Calculated properties

Crystal; Space group; Case; Functional; CBM depth below vacuum [eV]
Ca2Hf3O8; C2/m; (110) surface, 5.5 Å film; r2SCAN; 2.1
Mg1 Sn1 Sr1(010) surface; Pnma; slab thickness = 9.7 Å; mBEEF; 3.0